Formula; Space group; System; Method; Remark; Result
amorphous SiO2 after drying, with 1.4 free OH/nm² and exposed, strained Si centers; -; C atom (bonded to 3 H and C) of intact adsorbed BuNH2, coverage 0.69 per nm²; PBEsol ΔSCF on r2SCAN+rVV10 geometries; "its lab check passed, but had no case like this; one small patch, and a learned potential made the glass; the surface is metastable, as it has a lower form"; C 1s binding energy (referenced to the vacuum level of the adsorbate-free surface, calibrated to one measured line) 290.37 eV
transition state in the aqueous cleavage of the Hf-N bond of Hf(NH2)3-NHHf(NH2)3 (a cluster model of a nitrogen-rich nitride of Hf) by water; -; "3 further explicit waters, in pure water, hydrolysis; at this point: Hf-N breaks"; ωB97M-V/SMD//B3LYP-D4; -; "Hf-N Wiberg bond order (bond to the leaving group) 0.05; intrinsic atomic orbital (IAO) charge on the Hf center 1.57 e; intrinsic atomic orbital (IAO) charge of the departing nitrogen -0.99 e"
gaseous AlFCl⁻; -; singlet, anion of: chlorofluoroaluminium; ωB97X-D3(BJ); -; "harmonic wave number ν̃ of vibration 1 of 3 in order of increasing energy 194 cm^-1; harmonic wave number ν̃ of vibration 2 of 3 in order of increasing energy 338 cm^-1; harmonic wave number ν̃ of vibration 3 of 3 in order of increasing energy 666 cm^-1"
bare monoclinic HfO2(-111); -; reaction MoCl5 → MoCl4* + Cl* (dissociative adsorption), 1.31 nm² cell; rev-vdW-DF2//r2SCAN+rVV10; r2SCAN+rVV10 missed its lab check on barriers; "barrier height referenced to the adsorbed state 0.32 eV; apparent activation energy (TS relative to the separated reactants) -2.70 eV; reverse activation energy 0.46 eV"
AlClF2 on Al/Co-terminated CoAl(110); -; -; r2SCAN+rVV10//rev-vdW-DF2; "the same calculation in rev-vdW-DF2 missed its lab check; the slab's lower magnetic state isn't used"; "chemisorption or physisorption energy (negative if bound) -2.27 eV; ΔE_form (ref. Al(s), HCl(g), HF(g), H2(g)) -5.85 eV"
bare Cu(100) surface; -; "reaction SiMe3(NMe2) → C5H14NSi* + H* (by C-H scission; SiMe3(NMe2) = (dimethylamino)trimethylsilane), 1.01 nm² cell, gas at 10 Pa"; transition-state theory on r2SCAN+rVV10; this method missed its lab check on sticking probabilities; "Ea(from adsorbed state, 250 °C) in the Arrhenius rate law 0.99 eV; log10(A / s⁻¹) for the reaction from the adsorbed state at 250 °C 12.2; log10(k/s⁻¹) from the adsorbed state at 250 °C 2.6; log10(k_rev/s⁻¹) at 250 °C 4.3; log10 of the reactive sticking coefficient at 250 °C -5.5"
single gas-phase pair of neutral Na and Hg atoms; -; lowest electronic state found, head-on collision, by centre-of-mass energy; scalar-relativistic CCSD(T); not checked against measurements; distance of closest approach at 1000 eV 0.548 angstrom
bare Pt(111); -; one impact of a neutral 4 eV Xe atom, incident at 45° from the normal, on a line that passes 1.72 Å from Pt at the top and 1.99 Å from Pt at the top, slab at 0 K, depths below the host's highest atom, negative above it; r2SCAN molecular dynamics; one trajectory, not a mean; "projectile kinetic energy Ek at time 172.7 fs 2.32 eV; projectile kinetic energy Ek at time 244.7 fs 2.79 eV; projectile kinetic energy Ek at time 304.7 fs 2.83 eV; projectile kinetic energy Ek at time 364.7 fs 2.78 eV; projectile kinetic energy Ek at time 424.7 fs 2.74 eV"
In-Ga-Zn oxide (amorphous, 4:2:3 metal atomic ratio); -; "O atom (bonded to 3 In and 1 Ga; 3.03 Å from the defect) at an O vacancy (charge 0; the missing O was bonded to 3 In and 1 Zn; nearest metals In at 1.9 Å, In at 2.2 Å, Zn at 2.3 Å, In at 2.3 Å and Zn at 3.2 Å)"; LAK on r2SCAN geometries; "such values missed their lab check; a learned potential made the glass; it may ionize in a larger cell"; ¹⁷O quadrupolar coupling constant C_Q 2.26 MHz
Hf0.5Zr0.5O2:Gd (Pca2₁, 6.25% cation-site substitution, 1.56% of O sites vacant for charge balance); -; (001) film at -2% biaxial strain, one quasi-random Hf15Zr15Gd2O63 cell; r2SCAN; not checked against measurements; "average clamped static dielectric constant 22.3; static dielectric constant normal to the film at fixed strain 25.0; one third of the trace of the optical dielectric tensor 4.83; static dielectric constant along the long a axis at fixed strain 19.2; static dielectric tensor component ε22 at constant strain 22.8; low-frequency dielectric constant along [001], the polar axis, at constant strain 25.0"
In-doped Mo(100) (one substitutional In in the topmost layer); -; -; RPBE on rescaled rev-vdW-DF2 geometries; the same calculation in rev-vdW-DF2 missed its lab check on pure metals; "In-on-Mo defect formation energy E_f (chemical potentials: gas-phase InH3 − 3/2 H2 for In, elemental solid for Mo) -3.19 eV; energy of the impurity at this site relative to the same kind of site 4.6 Å deep (negative means more stable here) -2.96 eV"
aqueous cleavage of the Si-Si bond of SiH-Si across the dimer of a nine-atom cage cut from Si(100) and capped with H (a cluster model of silicon) by water; -; 3 further explicit waters, in pure water, direct path with no adduct; ωB97M-V/SMD//B3LYP-D4; this method missed its lab check; "electronic energy of the reactant complex relative to the isolated reactants -22.4 kJ/mol; electronic energy of the first transition state relative to the separated reactants (Si-O forms, Si-Si breaks and H transfer) 62.5 kJ/mol; electronic energy of the reaction intermediate (bond broken, new group bound to the centre) relative to the isolated reactants 48.8 kJ/mol; Eel(TS2, 2 H transfers) − Eel(separated reactants) 70.1 kJ/mol; electronic energy change from the isolated reactants to the product complex -76.8 kJ/mol"
PdAl; P213; carbon displaced off-center from the palladium lattice site; RPBE; not checked against measurements; "formation energy relative to the most stable C site in the extreme Pd-rich limit, where a native defect has zero formation energy 1.80 eV; formation energy relative to the most stable C site in the extreme Al-rich limit, where a native defect has zero formation energy 0.35 eV; formation energy relative to the most stable C site, at the midpoint of the chemical potential range 1.08 eV"
amorphous Si3N4 with 4.3 NH2 and 4.3 NH per nm²; -; "tetrakis(dimethylamido)hafnium adsorbed on a full inhibitor layer of butanoic acid (bound by nPrCOOH + NH2* → C4H7O2* + NH3; 4.3 per nm²), 1.16 nm² cell"; ωB97M-V//r2SCAN+rVV10; "not checked against measurements; one patch of a glass that a learned potential made; the slab has a lower form"; non-dissociative adsorption energy (negative if bound) -0.81 eV
rutile TiO2 with 2 La for Ti and 1 O vacancy in 8 formula units; -; lowest arrangement found, (101) film clamped to the lattice of SnO2, space group P1, the ideal rutile cell's axes, single domain at 0 K and fixed strain; r2SCAN+rVV10 with PBEsol's Born charges and ε∞; "this method missed its lab check; the rutile cell is probably only metastable; the rutile cell is partly reconstructed; for one orientation of the dopants; r2SCAN+rVV10 missed a lab check of how strain shifts anatase's soft mode; undoped rutile TiO2 comes out much too soft"; "out-of-plane polarization change ΔP⊥ under a field of 1 MV/cm applied in the softer sense 2.56 μC cm⁻²; out-of-plane Wst at 1 MV/cm (softer field polarity) 1.27 J/cm³"
BF3 adsorbed on the hydroxylated anatase TiO2 (001) surface (4.7 terminal OH nm⁻²); -; coverage 0.78 per nm², intact; r2SCAN+rVV10; the real surface's reconstruction is left out; "shortest adsorbate–surface B–O distance 1.55 angstrom; shortest donor-H-to-acceptor distance in O-H···F hydrogen bonds from the surface 1.80 angstrom; largest change in boron-fluorine bond length on adsorption 0.086 angstrom"